Computed values

HSE06@PBE predicts that the (100) surface of SiGe (Pmma) (7.9 Å film, hydrogen-capped) has an E_vac − E_CBM of 3.07 eV. PBE+D3 gives the trigonal In2GaAs3(11-20) surface (P3m1) (8.4 Å thin film) an E_vac − E_CBM of 3.76 eV. PBE+D3(BJ) gives a sheet of trigonal ordered InSe0.5S0.5 (P3m1) (N = 3 layers) (remark: doubtful) an E_vac − E_CBM of 4.89 eV. DFT (PBEsol) predicts that the monoclinic Sc5InN6(100) surface (C2/m) (14.3 Å thin film) has an E_vac − E_CBM of 3.36 eV. r2SCAN+rVV10 gives a sheet of rhombohedral SnSb2Se2Te2 (R3m) (1-layer) (remark: doubtful) an E_vac − E_CBM of 4.63 eV. rVV10 predicts that a sheet of WMoO6 (Amm2) (1 layer) (remark: doubtful) has an E_vac − E_CBM of 8.63 eV. DFT (PBEsol) gives the 3C-SiC(110) surface (F-43m) (slab thickness 4.6 Å, H-passivated) an E_vac − E_CBM of 2.68 eV. DFT (PBEsol) gives the tetragonal CdO(100) surface (P4_2/mnm) (12.2 Å thin film) an E_vac − E_CBM of 5.44 eV. WC predicts that the (001) surface of ZrGeO4 (I41/a) (7.9 Å film) has an E_vac − E_CBM of 3.54 eV. WC gives a sheet of Sb2Se3 an E_vac − E_CBM of 4.53 eV. SCAN predicts that the monoclinic ordered Cd0.6Zn0.4Se0.8Te0.2(010) surface (Cm) (4.3 Å thin film) has an E_vac − E_CBM of 3.60 eV. WC gives the trigonal ordered Mg0.25Hg0.25Zn0.5O(11-20) surface (P3m1) (8.4 Å thin film) an E_vac − E_CBM of 4.44 eV.